HSE06 ΔSCF on r2SCAN+rVV10 geometries run on monoclinic HfO2 (-111) surface after fluorination (18.3 × 10¹⁴ F atoms/cm²), surface Hf atom (bonded to 4 O and 3 F; 2.7 Å below the adsorbate-free surface's top heavy atom) beside intact adsorbed SiMe3Cl, adsorbate coverage of 0.76 per nm² (remark: its lab check passed, but had no case like this; the surface is metastable, as it has a lower form; a bond of the surface opens; less sure for a transition metal in a compound) finished: ΔBE(Hf 4f7/2) vs. the substrate peak = 0.79 eV